Calculated properties

ZrMnAu (C2/m), -3% biaxial strain in the (010) plane by DFT-PBEsol -> average volume per atom 17.0 Å^3/atom
tetragonal NdCo₄Al₈ (I4/mmm) by DFT-PBE -> average volume per atom 14.6 Å^3/atom